Calculated properties

ordered GaTe$_{0.75}$Se$_{0.25}$ in No. 6, under +4.5% shear between [100] and [010]
functional: r2SCAN+D3(BJ)
mean nearest-neighbour distance: 2.511 Å
minimum distance from Ga to its nearest neighbors: 2.425 Å
maximum first-shell bond length around gallium: 2.683 Å

HfNI (hafnium nitride iodide) in No. 129, with the lattice vectors of ThNI
functional: r2SCAN+D3(BJ)
mean nearest-neighbour distance: 2.626 Å
mean Hf-site bond distance (CN = 4): 2.189 Å

Hf2N2Se in Immm, on the lattice of Hf2N2S
functional: HSE06
mean nearest-neighbour distance: 2.212 Å
mean Se-site bond distance (CN = 4): 2.677 Å

zinc-blende aluminum monophosphide, (111) in-plane biaxial strain of -2.4%, no out-of-plane cell relaxation
functional: r2SCAN
mean nearest-neighbour distance: 2.328 Å
minimum distance from P to its nearest neighbors: 2.328 Å
maximum first-shell bond length around phosphorus: 2.345 Å

Hg$_4$SSe$_2$Te in No. 160, with the lattice vectors of Cd$_4$SSe$_2$Te
functional: r2SCAN
mean nearest-neighbour distance: 2.638 Å
mean Hg-site bond distance (CN = 4): 2.677 Å

CdHfN$_2$ (cadmium hafnium nitride) in No. 141, with the lattice vectors of MgHfN$_2$
functional: r2SCAN
mean nearest-neighbour distance: 2.135 Å
mean Cd-site bond distance (CN = 6): 2.299 Å

AuRb$_3$C$_4$N$_4$ in No. 161, with the lattice vectors of K$_3$AuC$_4$N$_4$
functional: r2SCAN
mean nearest-neighbour distance: 1.673 Å
mean Rb-site bond distance (CN = 8): 3.038 Å

NbPtCu4 in F-43m, +1.6% biaxial strain in the (110) plane, other dimensions held
functional: r2SCAN
mean nearest-neighbour distance: 2.538 Å
minimum distance from Pt to its nearest neighbors: 2.814 Å
maximum first-shell bond length around platinum: 2.979 Å